crystal	system	theory	remark	result
the reaction Zn(C2H5)2Cl* → Zn(C2H5)Cl* + C2H5* on Ru(0001)	-	RPBE//rev-vdW-DF2	a reactant or product has no intact minimum; further bonds break past the saddle; the top lies below the separated reactants or products	activation barrier relative to the adsorbed reactant -0.04 eV
SiHCl* → SiCl* + H* step on ruthenium/silicon-terminated CsCl-type RuSi(110)	-	rev-vdW-DF2	this method missed its lab check	activation barrier relative to the adsorbed reactant 0.33 eV
the reaction Ir(cyclo[CCHCHCHCH])(C2H4)2* → Ir(C2H4)2* + cyclo[CCHCHCHCH]* on Si-terminated IrSi(011) (axes b < a < c)	-	RPBE//rev-vdW-DF2	-	activation barrier relative to the adsorbed reactant 0.70 eV
the reaction SiH3F* → SiH3* + F* on Ir(211)	-	r2SCAN+rVV10//rev-vdW-DF2	the same calculation in rev-vdW-DF2 missed its lab check; the path may rise further; it probably has a faster way to split; only an estimate, as no saddle converged; a reactant or product has no intact minimum; further bonds break past the saddle	activation barrier relative to the adsorbed reactant 0.11 eV; transition-state energy relative to the gas-phase reactant -0.35 eV
Rh(CH2CHCH2)2* dissociation into Rh(CH2CHCH2)* and CH2CHCH2* on Rh(211)	-	r2SCAN+rVV10//rev-vdW-DF2	the same calculation in rev-vdW-DF2 missed its lab check; the slab's lower magnetic state isn't used	activation barrier relative to the adsorbed reactant 0.06 eV
reaction Ni(Me-amd)* → Ni* + Me-amd* on Al/Ni-terminated NiAl(110) precovered with 4.3 CN per nm²	0.94 nm² cell, Me-amd: N,N'-dimethylacetamidinate	rev-vdW-DF2	this method missed its lab check on clean surfaces' barriers; the surface itself rearranges; the saddle has no imaginary mode on a rigid slab; the layer rearranges into a higher form than its reference, and a lower one may exist; the search may have missed a lower arrangement of the layer	activation barrier relative to the adsorbed reactant 0.13 eV
dissociation of adsorbed CH3CH2CH2 to adsorbed CH3CH2CH and H on Sc/Si-terminated ScSi(010) (unit cell with c < a < b)	-	rev-vdW-DF2	this method missed its lab check; the program warned about an electronic state	activation barrier relative to the adsorbed reactant 1.67 eV
elementary step CHC* → CH* + C* on CoSi(100) with mixed Co/Si termination	-	RPBE//rev-vdW-DF2	-	activation barrier relative to the adsorbed reactant 1.78 eV